Within r2SCAN+rVV10, D022 hafnium trialuminide (I4/mmm) is found to have an energy of formation of -0.42 eV/atom.